First-principles data

formula, symmetry, method, result
KGdS2, R-3m, r2SCAN+rVV10, net magnetic moment 0.00 μB per atom
tetragonal BiPuO4, #141, r2SCAN+U, states at the Fermi level 0.26 per eV per atom
ScMo13P9, P-6m2, r2SCAN, formation energy -0.62 eV per atom
monoclinic SrYAgS3, #11, r2SCAN, shear modulus 29.9 GPa; Young's modulus 76.1 GPa; Poisson ratio 0.27; density 4.43 g/cm³; hydrostatic bulk modulus 53.9 GPa; universal anisotropy index 0.47